Simulation summary

MgB (R3̄m, no. 166) by r²SCAN+rVV10 -> phonon contribution to the Helmholtz free energy (T = 50 K) 78 meV per atom, phonon contribution to the Helmholtz free energy (T = 100 K) 78 meV per atom, phonon contribution to the Helmholtz free energy (T = 200 K) 72 meV per atom, phonon contribution to the Helmholtz free energy (T = 298 K) 60 meV per atom, phonon contribution to the Helmholtz free energy (T = 600 K) -10 meV per atom, phonon contribution to the Helmholtz free energy (T = 1000 K) -158 meV per atom
CaPt₅ (P6/mmm, no. 191) by r²SCAN -> phonon contribution to the Helmholtz free energy (T = 50 K) 22 meV per atom, phonon contribution to the Helmholtz free energy (T = 100 K) 15 meV per atom, phonon contribution to the Helmholtz free energy (T = 200 K) -11 meV per atom, phonon contribution to the Helmholtz free energy (T = 298 K) -49 meV per atom, phonon contribution to the Helmholtz free energy (T = 600 K) -208 meV per atom, phonon contribution to the Helmholtz free energy (T = 1000 K) -480 meV per atom
Hf₄TiC₅ (I4/m, no. 87) by r²SCAN -> phonon contribution to the Helmholtz free energy (T = 50 K) 69 meV per atom, phonon contribution to the Helmholtz free energy (T = 100 K) 68 meV per atom, phonon contribution to the Helmholtz free energy (T = 200 K) 59 meV per atom, phonon contribution to the Helmholtz free energy (T = 298 K) 44 meV per atom, phonon contribution to the Helmholtz free energy (T = 600 K) -40 meV per atom, phonon contribution to the Helmholtz free energy (T = 1000 K) -206 meV per atom
BaSrSi₄ (Pnma, no. 62) by r²SCAN -> phonon contribution to the Helmholtz free energy (T = 50 K) 35 meV per atom, phonon contribution to the Helmholtz free energy (T = 100 K) 30 meV per atom, phonon contribution to the Helmholtz free energy (T = 200 K) 10 meV per atom, phonon contribution to the Helmholtz free energy (T = 298 K) -21 meV per atom, phonon contribution to the Helmholtz free energy (T = 600 K) -157 meV per atom, phonon contribution to the Helmholtz free energy (T = 1000 K) -396 meV per atom
Ba₃Sc₂TeO₉ (P6₃mc, no. 186) by r²SCAN -> phonon contribution to the Helmholtz free energy (T = 50 K) 57 meV per atom, phonon contribution to the Helmholtz free energy (T = 100 K) 55 meV per atom, phonon contribution to the Helmholtz free energy (T = 200 K) 42 meV per atom, phonon contribution to the Helmholtz free energy (T = 298 K) 22 meV per atom, phonon contribution to the Helmholtz free energy (T = 600 K) -79 meV per atom, phonon contribution to the Helmholtz free energy (T = 1000 K) -270 meV per atom
TlHgCl₃ (Pnma, no. 62) by r²SCAN+rVV10 -> phonon contribution to the Helmholtz free energy (T = 50 K) 17 meV per atom, phonon contribution to the Helmholtz free energy (T = 100 K) 8 meV per atom, phonon contribution to the Helmholtz free energy (T = 200 K) -25 meV per atom, phonon contribution to the Helmholtz free energy (T = 298 K) -69 meV per atom, phonon contribution to the Helmholtz free energy (T = 600 K) -249 meV per atom, phonon contribution to the Helmholtz free energy (T = 1000 K) -548 meV per atom
Fe₅Ni₄ (I4/mmm, no. 139) by r²SCAN -> phonon contribution to the Helmholtz free energy (T = 50 K) 38 meV per atom, phonon contribution to the Helmholtz free energy (T = 100 K) 36 meV per atom, phonon contribution to the Helmholtz free energy (T = 200 K) 22 meV per atom, phonon contribution to the Helmholtz free energy (T = 298 K) -2 meV per atom, phonon contribution to the Helmholtz free energy (T = 600 K) -118 meV per atom, phonon contribution to the Helmholtz free energy (T = 1000 K) -331 meV per atom
MgHgSe₂ (P3m1, no. 156) by r²SCAN+rVV10 -> phonon contribution to the Helmholtz free energy (T = 50 K) 25 meV per atom, phonon contribution to the Helmholtz free energy (T = 100 K) 17 meV per atom, phonon contribution to the Helmholtz free energy (T = 200 K) -10 meV per atom, phonon contribution to the Helmholtz free energy (T = 298 K) -49 meV per atom, phonon contribution to the Helmholtz free energy (T = 600 K) -209 meV per atom, phonon contribution to the Helmholtz free energy (T = 1000 K) -482 meV per atom